Calculated properties

At the r2SCAN meta-GGA level, an In atom (neighbours O at 2.09, 2.10, 2.15, 2.19 and 2.23 Å; nearest metal Ga at 2.99 Å; 4.68 Å from the defect) at an O vacancy holding one H (charge 0; as H on metal; the missing O was bonded to 1 In, 1 Ga and 1 Zn; nearest metals Zn at 1.7 Å, Ga at 1.9 Å, In at 2.8 Å, Ga at 3.2 Å and Zn at 3.7 Å) in InGaZnO4 (amorphous, low density, 4.75 g/cm³) (remark: not checked against measurements; a learned potential made the glass; it may ionize in a larger cell; this method's Ga and In couplings were 30 to 70% too small in two measured radicals; the isotropic part lacks core polarization; this form is never the stable one in HSE06) shows an isotropic ¹¹⁵In hyperfine coupling of 240 MHz, a principal ¹¹⁵In hyperfine value (smallest in size) of 239 MHz, a principal ¹¹⁵In hyperfine value (middle in size) of 239 MHz and a principal ¹¹⁵In hyperfine value (largest in size) of 242 MHz.